Q: What does v2-sregTM give for tetragonal FeRhCu2 in No. 123?
A: The density of states N(E) averaged over approximately E_F ± 0.2 eV is 0.729 states/eV per atom, the mean Fermi speed is 3.340 10⁵ m/s, the near-E_F spin polarization is -37.99 % and the maximum site-projected spin moment is 3.027 μ_B.

Q: What does DFT (r2SCAN) give for monoclinic Pt2AuCu2Pd3 in No. 12 (+3.6% [010] uniaxial strain)?
A: The density of states N(E) averaged over approximately E_F ± 0.2 eV is 0.736 states/eV per atom, the total energy per atom referenced to zero strain is 6.420 meV per atom and the stress along the uniaxial loading direction (positive for tension) is 4.225 GPa.

Q: What does MS-PBEl give for tetragonal MnAu4Mg3 in No. 139 ((001)-plane biaxial strain: +1.5%)?
A: The density of states N(E) averaged over approximately E_F ± 0.2 eV is 0.323 states/eV per atom, the near-E_F spin polarization is -14.77 % and the maximum site-projected spin moment is 4.124 μ_B.

Task: estimate the DFT (LDA) result for tetragonal HgSe (mercury selenide) in No. 139.
Answer: density of states N(E) averaged over approximately E_F ± 0.2 eV 0.456 states/eV per atom and mean Fermi speed 7.572 10⁵ m/s

Q: What does DFT (r2SCAN) give for RbAg3Br6 in Cmmm?
A: The density of states N(E) averaged over approximately E_F ± 0.2 eV is 0.368 states/eV per atom.

Q: What does mBEEF give for trigonal WSnS2Se2 in No. 164?
A: The density of states N(E) averaged over approximately E_F ± 0.2 eV is 0.276 states/eV per atom.

Task: estimate the hybrid DFT (HSE06) result for orthorhombic Sr2Os4GeP3 in No. 38.
Answer: density of states N(E) averaged over approximately E_F ± 0.2 eV 0.263 states/eV per atom

Task: estimate the DFT (r2SCAN) result for SrLa3Mg4 in P4/mmm.
Answer: density of states N(E) averaged over approximately E_F ± 0.2 eV 1.089 states/eV per atom, Hill-averaged shear modulus G_H 18.21 GPa, modulus of elasticity (Hill average) 45.56 GPa, elastic stiffness constant C11 67.11 GPa, elastic stiffness constant C12 -1.13 GPa and elastic stiffness constant C13 25.64 GPa

Task: estimate the TPSS result for HfNi2Si2 in I4/mmm (-0.5% uniaxial strain along [110]).
Answer: density of states N(E) averaged over approximately E_F ± 0.2 eV 0.521 states/eV per atom

Task: estimate the r²SCAN+D4+SOC result for orthorhombic Cu2Te (copper(I) telluride) in No. 63 ((010)-plane biaxial strain: -1%).
Answer: density of states N(E) averaged over approximately E_F ± 0.2 eV 0.423 states/eV per atom, total energy per atom referenced to zero strain 0.436 meV per atom and mean in-plane normal stress in the tension-positive convention -0.377 GPa

Task: estimate the DFT-PBEsol result for triclinic ZnCdAs8 in No. 2.
Answer: density of states N(E) averaged over approximately E_F ± 0.2 eV 0.102 states/eV per atom

Task: estimate the DFT (r2SCAN) result for tetragonal LaAuGa6 in No. 123 ((001)-plane biaxial strain: +3%).
Answer: density of states N(E) averaged over approximately E_F ± 0.2 eV 0.266 states/eV per atom, total energy per atom referenced to zero strain 14.25 meV per atom and mean in-plane normal stress in the tension-positive convention 3.722 GPa

Q: What does DFT (LDA) give for orthorhombic MoSe3 (molybdenum triselenide) in No. 63?
A: The density of states N(E) averaged over approximately E_F ± 0.2 eV is 0.513 states/eV per atom.

Q: What does DFT (LDA) give for orthorhombic YWO4 in No. 65 (+3% biaxial (010) strain at constant perpendicular cell length)?
A: The density of states N(E) averaged over approximately E_F ± 0.2 eV is 0.420 states/eV per atom, the total energy per atom referenced to zero strain is 39.59 meV per atom and the mean in-plane normal stress in the tension-positive convention is 15.72 GPa.

Task: estimate the SCAN result for tetragonal TlTe (thallium monotelluride) in No. 140 (with the lattice vectors of TlSe).
Answer: density of states N(E) averaged over approximately E_F ± 0.2 eV 0.127 states/eV per atom

Q: What does N12 give for cubic Zr3AlC in No. 221 (+1% biaxial (001) strain at constant perpendicular cell length)?
A: The density of states N(E) averaged over approximately E_F ± 0.2 eV is 0.436 states/eV per atom, the total energy per atom referenced to zero strain is 3.636 meV per atom and the mean in-plane normal stress in the tension-positive convention is 3.537 GPa.

Q: What does DFT-PBEsol give for CdHgSe2 in P4/mmm (on the lattice of CdHgS2)?
A: The density of states N(E) averaged over approximately E_F ± 0.2 eV is 0.293 states/eV per atom, the mean Fermi speed is 7.234 10⁵ m/s, the Hill-averaged shear modulus G_H is 36.23 GPa, the modulus of elasticity (Hill average) is 99.23 GPa, the elastic stiffness constant C11 is 173.2 GPa and the elastic stiffness constant C12 is 129.2 GPa.

Q: What does rev-vdW-DF2 give for Ti3S4Se2 in P3m1 (on the lattice of W3S4Se2)?
A: The density of states N(E) averaged over approximately E_F ± 0.2 eV is 0.343 states/eV per atom.

Task: estimate the DFT-PBEsol result for monoclinic WAs2 (tungsten diarsenide) in No. 12 ((001)-plane biaxial strain: +2.4%).
Answer: density of states N(E) averaged over approximately E_F ± 0.2 eV 0.442 states/eV per atom, total energy per atom referenced to zero strain 16.52 meV per atom and mean in-plane normal stress in the tension-positive convention 6.317 GPa

Q: What does DFT-PBEsol give for γ-zirconium monohydride (+1.6% biaxial (001) strain at constant perpendicular cell length) (remark: doubtful)?
A: The density of states N(E) averaged over approximately E_F ± 0.2 eV is 0.547 states/eV per atom and the mean Fermi speed is 3.112 10⁵ m/s.

Q: What does r²SCAN+D3(BJ) give for tetragonal CaAuGa6 in No. 123 (at 20 GPa)?
A: The density of states N(E) averaged over approximately E_F ± 0.2 eV is 0.120 states/eV per atom.

Q: What does r²SCAN+SOC give for tetragonal Ga2TeS in No. 123?
A: The density of states N(E) averaged over approximately E_F ± 0.2 eV is 0.328 states/eV per atom.

Q: What does hybrid DFT (HSE06) give for monoclinic LiNiI4 in No. 10?
A: The density of states N(E) averaged over approximately E_F ± 0.2 eV is 0.385 states/eV per atom, the near-E_F spin polarization is 63.40 % and the maximum site-projected spin moment is 1.391 μ_B.

Q: What does DFT (LDA) give for tetragonal CoNi2Pd in No. 123?
A: The density of states N(E) averaged over approximately E_F ± 0.2 eV is 1.144 states/eV per atom, the mean Fermi speed is 3.039 10⁵ m/s, the near-E_F spin polarization is -62.90 % and the maximum site-projected spin moment is 1.740 μ_B.

Q: What does MS2 give for trigonal TaWNbC3 in No. 156?
A: The density of states N(E) averaged over approximately E_F ± 0.2 eV is 0.387 states/eV per atom.

Q: What does DFT-PBEsol give for Hf2Pt3Ru3 in Pmmm?
A: The density of states N(E) averaged over approximately E_F ± 0.2 eV is 0.907 states/eV per atom.

Task: estimate the hybrid DFT (HSE06) result for tetragonal Ta2Co in No. 140.
Answer: density of states N(E) averaged over approximately E_F ± 0.2 eV 0.652 states/eV per atom

Q: What does DFT (r2SCAN) give for tetragonal Y3ZnN in No. 123?
A: The density of states N(E) averaged over approximately E_F ± 0.2 eV is 0.886 states/eV per atom.

Task: estimate the optPBE-vdW result for orthorhombic BaPd2Si in No. 59.
Answer: density of states N(E) averaged over approximately E_F ± 0.2 eV 0.456 states/eV per atom

Q: What does WC give for Hf2ZrTiSi4 in Pm?
A: The density of states N(E) averaged over approximately E_F ± 0.2 eV is 0.273 states/eV per atom.

Q: What does mBEEF give for Sc3SiS2 in Immm (+0.5% biaxial strain in the (001) plane)?
A: The density of states N(E) averaged over approximately E_F ± 0.2 eV is 0.292 states/eV per atom.

Q: What does hybrid DFT (HSE06) give for tetragonal IrCu in No. 141?
A: The density of states N(E) averaged over approximately E_F ± 0.2 eV is 0.555 states/eV per atom, the mean Fermi speed is 3.895 10⁵ m/s, the Hill-averaged shear modulus G_H is 86.96 GPa, the modulus of elasticity (Hill average) is 233.9 GPa, the elastic stiffness constant C11 is 319.9 GPa and the elastic stiffness constant C12 is 197.5 GPa.